Task: estimate the PET-OMat-S (machine-learned potential) result for a neutral missing Al atom in tetragonal AlScN2 [#123] (64-atom supercell, referenced to the pure elements).
Answer: defect formation energy 5.22 eV

Q: What does DFT-PBEsol give for the (001) surface plane of monoclinic Cr3S4 [#12] (5.2 Å slab) (remark: not the ground state)?
A: The work function is 5.41 eV.

Q: What does DFT-PBE give for hexagonal Al2BaP2 [#194] (remark: without LO-TO splitting)?
A: The top optical phonon is 409 cm⁻¹.

Q: What does DFT-PBE give for tetragonal Ca2Sr2AsPBr2 [#139]?
A: The energy of formation is -1.49 eV per atom.

Q: What does DFT (LDA) give for the (010) surface plane of orthorhombic ZrP2 [#62] (5.2 Å slab) (remark: doubtful: it includes the strain energy of another functional's geometry)?
A: The surface energy is 1.56 J/m².

Q: What does PET-OMat-S (machine-learned potential) give for the (11-20) surface plane of hexagonal AlTi [#187] (7.2 Å slab)?
A: The surface energy is 1.50 J/m².

Task: estimate the DFT-PBE result for the (001) surface plane of monoclinic GeSiO4 [#14] (7.1 Å slab).
Answer: surface energy 1.36 J/m²

Task: estimate the rev-vdW-DF2 result for a Bi-for-Sb substitution (site 2 of 2) in rhombohedral GeSb2Te4 [#160] (1-in-8 replacement).
Answer: substitution energy -0.20 eV